Simulation summary

- VCr3Ru4 (Im-3m): LDA (remark: doubtful: it includes the strain energy of another functional's geometry) enthalpy of mixing ΔH_mix from the Pm3̄m end members VRu and CrRu -7.262 meV atom⁻¹